DFT results

revTPSS gives a neutral missing O atom (site 2 of 4) in Mg5ZnO6 (P-6m2, no. 187) (36-atom cell, from the pure elements) (remark: doubtful: it includes the strain energy of another functional's geometry) a formation energy of 6.3 eV. HSE06@PBE predicts that the (110) surface of alpha-CsCl (Pm-3m) (11.5 Å film) has an electron affinity of 0.8 eV.